Calculated properties

Q: What does detailed balance with unit sticking on rev-vdW-DF2 give for the Si-terminated MoSi$_2$(10$\bar{1}$1) slab (hexagonal bulk structure) with SiO adsorbed (remark: this method missed its lab check on binding energies)?
A: The log10 k$_{des}$(200 °C) in s⁻¹ is -11.6, the log10 k$_{des}$(300 °C) in s⁻¹ is -6.7 and the log10 k$_{des}$(400 °C) in s⁻¹ is -3.3.

Task: estimate the rev-vdW-DF2//r2SCAN+rVV10 result for the reaction O-H* + Hf(OtBu)4 → O-Hf(OtBu)3* + tBuOH (Hf(OtBu)4 = tetrakis(tert-butoxo)hafnium) at a full inhibitor layer of bis(dimethylamino)dimethylsilane (bound by SiMe2(NMe2)2 + H* → SiC4H12N* + C2H7N; 1.7 per nm²) on amorphous HfO2 with 6.7 OH per nm² (1.19 nm² cell) (remark: not checked against measurements; a surface atom is drawn up, over an unknown barrier; one patch of a glass that a learned potential made).
Answer: ΔE$_r$ for forming the adsorbed products from the non-interacting reactants 0.47 eV and net reaction energy with reactants and products at infinite separation 0.76 eV

Q: What does HISS give for interstitial O near the interface of amorphous SiO2 on amorphous InGaZnO4 (6.2 Å into the amorphous InGaZnO4 from interface 2, bonded to 1 In + 1 O + 1 Zn at charge +2, bonded to 2 Ga + 1 In + 1 Zn at charge -2) (remark: one site in one model; the defect moves or rebonds away from this site; the same calculation in HSE06 missed its lab check)?
A: The effective correlation energy U_eff at charge state 0 is 1.51 eV.

Task: estimate the r2SCAN+rVV10 result for an O atom (bonded to W) of gaseous tetrafluorooxotungsten (WOF4) (single molecule in vacuum).
Answer: O–W bond length 1.68 Å